DFT results

Cd₂Mg₂SeTe₃ [Pmm2]
functional: GLLB-SC
hole conductivity effective mass (directional harmonic mean): 0.376 mₑ

magnesium zinc oxide MgZnO₂ [P3m1], superlattice period 4 + 4
functional: GGA-PBE
hole conductivity effective mass (directional harmonic mean): 0.887 mₑ

W2SSe3 [P3m1]
functional: LDA
hole conductivity effective mass (directional harmonic mean): 0.805 mₑ

CsSnClI₂ [P4/mmm]
functional: MS2
hole conductivity effective mass (directional harmonic mean): 0.040 mₑ

ZnCdSeTe [Pmm2], superlattice period 3 + 3
functional: PBE+D3(BJ)
hole conductivity effective mass (directional harmonic mean): 0.153 mₑ

indium aluminum gallium phosphide In₂AlGaP₄ [P4̄m2], superlattice period 2 + 2
functional: GGA-PBEsol
hole conductivity effective mass (directional harmonic mean): 0.209 mₑ

Sn₂SiGeC₄ [P3m1], superlattice period 1 + 1
functional: GLLB-SC
hole conductivity effective mass (directional harmonic mean): 0.376 mₑ

silver gold oxide AgAuO [Cmme]
functional: GGA-PBEsol
hole conductivity effective mass (directional harmonic mean): 0.267 mₑ

indium aluminum phosphide InAlP₂ [P4̄m2]
functional: r²SCAN
hole conductivity effective mass (directional harmonic mean): 0.271 mₑ

lead hafnium nitride PbHfN₂ [Ima2]
functional: GGA-PBE
remark: doubtful
hole conductivity effective mass (directional harmonic mean): 1.227 mₑ

Zn4TeSSe2 [P3m1], 1 + 1 superlattice
functional: LDA
hole conductivity effective mass (directional harmonic mean): 0.249 mₑ

Cu2InGaO4 [P-3m1], 1 + 1 superlattice
functional: GGA-PBE
remark: doubtful
hole conductivity effective mass (directional harmonic mean): 3.140 mₑ

Cd₂Zn₂S₃Te [Pmm2]
functional: PBE+D3(BJ)
hole conductivity effective mass (directional harmonic mean): 0.520 mₑ

CsRbCu2S4 [C2/m], 2 + 2 superlattice
functional: r²SCAN
remark: doubtful
hole conductivity effective mass (directional harmonic mean): 3.582 mₑ

CsCl-type CsBr [Pm3̄m]
functional: AM05
remark: doubtful
hole conductivity effective mass (directional harmonic mean): 1.323 mₑ

gallium aluminum phosphide GaAlP₂ [P3m1]
functional: GLLB-SC
hole conductivity effective mass (directional harmonic mean): 0.371 mₑ